First-principles data

cubic MnLiCs2Cl6 [Fm-3m] was studied in GGA-PBEsol, where its magnetic moment equals 0.40 μB per atom. RhNi7 [Fm-3m] was studied in HSE, where its magnetic moment equals 0.90 μB per atom. HfZrMoTiO8 [P222] (-0.8% uniaxial strain along [010]) was studied in HSE, where its magnetic moment equals 0.17 μB per atom. Within r²SCAN, orthorhombic Ni5Zn [Cmmm] (constrained to the MgNi5 lattice) is found to have a magnetic moment of 0.48 μB per atom. trigonal ordered VPtSe2.5Te1.5 [P3m1] (collinear AFM, moments changing sign from one (0001) plane to the next) was studied in mBEEF, where its magnetic moment equals 0.00 μB per atom. Within r²SCAN, rhombohedral In4NiGdGe2 [R-3m] is found to have a magnetic moment of 0.87 μB per atom. Within GGA-PBEsol, tetragonal Cu4Ni3Ir [I4/mmm] (at 15 GPa) is found to have a magnetic moment of 0.17 μB per atom. Within GGA-PBEsol, hexagonal CuNi5 [P-6m2] (-1.5% (0001) biaxial strain) is found to have a magnetic moment of 0.45 μB per atom. Within SCAN, hexagonal ReMoS4 [P-6m2] (at 0.5 GPa) is found to have a magnetic moment of 0.12 μB per atom. triclinic C8H12Cl4N4O2V2 [P-1] (at 1 GPa) was studied in SCAN+rVV10, where its magnetic moment equals 0.06 μB per atom. Heusler AlCo2Nb (uniaxial [001] strain of -1.5%, laterally clamped) was studied in LDA+SOC, where its magnetic moment equals 0.41 μB per atom. When unstrained AlCo2Nb (Fm-3m) is measured, the saturation moment per atom is 0.338 μB (at 4.2 or 5 K). hexagonal CoTiGe [P-62m] was studied in r²SCAN, where its magnetic moment equals 0.16 μB per atom. Within WC, trigonal Ga8Mn3Hf [P3m1] is found to have a magnetic moment of 0.86 μB per atom. Within GGA-PBEsol, tetragonal BaMn2PBi [I4mm] (remark: not the ground state) is found to have a magnetic moment of 0.77 μB per atom. Pb2RuTaO6 [P4/mmm] was studied in MS2, where its magnetic moment equals 0.10 μB per atom. Within HSE, Pb2CoWO6 [C2/m] is found to have a magnetic moment of 0.30 μB per atom. Within HISS, tetragonal InPt2U [I4/mmm] (+3% (001) biaxial strain) is found to have a magnetic moment of 0.00 μB per atom. hexagonal AlFe6Ge [P-6m2] (ferromagnetic order) was studied in HISS, where its magnetic moment equals 2.10 μB per atom. hexagonal chromium(II) sulfide (CrS) [P63/mmc] was studied in r2SCAN+rVV10 (remark: not the ground state), where its magnetic moment equals 1.98 μB per atom. Mo4CrMn3 [P4/mmm] (+3% biaxial strain in the (001) plane, other dimensions held) was studied in r²SCAN (remark: doubtful), where its magnetic moment equals 0.58 μB per atom. Within WC, monoclinic Mn2NiS4 [C2/m] (remark: not the ground state) is found to have a magnetic moment of 0.32 μB per atom. Ti2NbVO8 [P2/m] was studied in r²SCAN, where its magnetic moment equals 0.17 μB per atom. Within GGA-PBEsol, hexagonal AlFeU [P-62m] is found to have a magnetic moment of 0.20 μB per atom. Within r²SCAN, orthorhombic Fe3Mn13 [Amm2] (+1.2% (100) biaxial strain) (remark: doubtful: it relaxed to a cell whose proportions differ from the given one's by over 8%) is found to have a magnetic moment of 3.59 μB per atom. Mn3Co2PtNi2 [Fmm2] was studied in GGA-PBEsol (remark: doubtful), where its magnetic moment equals 0.00 μB per atom. Within LDA, monoclinic MoZrTi2Te8 [P2/m] is found to have a magnetic moment of 0.00 μB per atom. orthorhombic CrY2TeO8 [Cmmm] was studied in HSE, where its magnetic moment equals 0.17 μB per atom. orthorhombic ordered MoIn0.5Ga0.5O4 [Imm2] (at 7.5 GPa) was studied in LAK, where its magnetic moment equals 0.17 μB per atom. FePt6Au [P4/mmm] was studied in GGA-PBEsol, where its magnetic moment equals 0.54 μB per atom. VP2O6F2 [P-3] was studied in rev-vdW-DF2, where its magnetic moment equals 0.09 μB per atom. tetragonal Pt6CrV [P4/mmm] was studied in BEEF-vdW, where its magnetic moment equals 0.50 μB per atom. Within AM05, tetragonal FeCu2BaS4 [I-42m] is found to have a magnetic moment of 0.50 μB per atom.